{"compound": "NpB12(001)", "space_group": "Fm-3m", "system": "7.4 Å film", "method": "PBEsol", "density of states N(E) averaged over approximately E_F ± 0.2 eV [states/eV per atom]": 0.608, "spin polarization near the Fermi level [%]": 31.10}
{"compound": "MoW6", "space_group": "Fmmm", "method": "r²SCAN", "density of states N(E) averaged over approximately E_F ± 0.2 eV [states/eV per atom]": 0.439}